Simulation summary

DFT-PBEsol run on InTlTe [P-3m1], wavelength: 633, thickness: 10 finished: minimum ħω_p over polarizations = 3.32 eV, optical reflectivity at a wavelength of 633 nm = 65 %, −ε′/ε″ (633 nm) = 0.00, lightness in CIE L*a*b* colour space = 86, color coordinate a* = -1, b* = 2
r2SCAN+rVV10 run on Au2Mg2Ba3Te2 [R-3m], wavelength: 450, thickness: 10 finished: minimum ħω_p over polarizations = 0.17 eV, width of the transparency window above the lowest plasmon = 0.00 eV, optical reflectivity at a wavelength of 450 nm = 38 %, −ε′/ε″ (450 nm) = 0.16, lightness in CIE L*a*b* colour space = 70, color coordinate a* = -14
DFT-PBEsol run on InPdMg [F-43m], wavelength: 633, thickness: 10 finished: minimum ħω_p over polarizations = 7.57 eV, principal plasma energy ratio ħω_p,mid/ħω_p,max = 1, optical reflectivity at a wavelength of 633 nm = 89 %, −ε′/ε″ (633 nm) = 3.85, lightness in CIE L*a*b* colour space = 94, color coordinate a* = -8
DFT-PBEsol run on Ba2Rh3Pd [R-3m], wavelength: 633, thickness: 10 finished: minimum ħω_p over polarizations = 2.90 eV, optical reflectivity at a wavelength of 633 nm = 57 %, −ε′/ε″ (633 nm) = 0.14, lightness in CIE L*a*b* colour space = 77, color coordinate a* = 5, b* = 6